Q: What does r²SCAN give for the (110) surface plane of V2Sn (#139) (4.6 Å thick film)?
A: The workfunction is 4.75 eV.

Task: estimate the vdW-DF3-opt2 result for the (001) surface plane of V3Mo (#63) (6.4 Å thick film).
Answer: workfunction 4.97 eV

Q: What does r²SCAN give for the (10-10) surface of Sr2NiCu (P63/mmc) (7.2 Å film)?
A: The workfunction is 2.88 eV.

Q: What does BEEF-vdW give for the (10-10) surface plane of Sc3RhPd2Ga3 (#189) (6.3 Å thick film)?
A: The workfunction is 3.76 eV.